rev-vdW-DF2 predicts that Ru(0001)-adsorbed SiN(C(CH3)(NCH3))(CH3) has a shortest bond from adsorbate N to surface Ru of 2.15 Å, a shortest bond from adsorbate C to surface Ru of 2.16 Å, a shortest bond from adsorbate Si to surface Ru of 2.32 Å, a longest C-N bond length within the adsorbate of 1.48 Å, a C-C bond length within the adsorbate of 1.51 Å and a N-Si bond length within the adsorbate of 1.85 Å.